Calculated properties

Ti4NbAl11 [P4mm], Hf substituting for Nb, 1 in 4; HSE06; D(E) averaged from about 0.4 eV below to about 0.4 eV above EF 0.314 states/eV per atom
fluorite-type AuGa₂, (111) face, t_film = 10.5 Å; r²SCAN; γ_surf 0.76 J m⁻²
yttrium iron germanide (YFeGe₂) [R3̄m], (112̄0) face, t_film = 8.0 Å; PBEsol (remark: not the ground state; doubtful); D(E) averaged from about 0.2 eV below to about 0.2 eV above EF 0.907 states/eV per atom; near-EF spin polarization 1.90 %; max. atomic spin moment ms 2.233 μ_B
manganese iron silicide (MnFeSi) [P3m1], Si_Mn[0] (14-fold site), 36-atom supercell, elemental reference states; MS1 (remark: not the ground state; doubtful: it includes the strain energy of another functional's geometry); energy of formation 0.30 eV